First-principles data

According to RPBE, C substituting for Si at the coherent interface of C54 TiSi2(001) with O-terminated α-quartz SiO2(0001) (one solute atom per 0.59 nm², matched at 1:1 surface cells, rotated by 0.1°, SiO2 strained by -2.9% and -3.4%, with a the shortest axis and c the longest) (remark: the same calculation in r2SCAN missed its lab check; an idealized interface, with no sites tried inside the SiO2; the conductor would break within itself first; the fracture surfaces are metastable; the bare oxygen-rich face may have a lower form) has a change in Griffith work of interfacial separation per solute atom (Rice-Wang, negative if embrittling), solute on the TiSi2 fracture surface of -0.03 eV.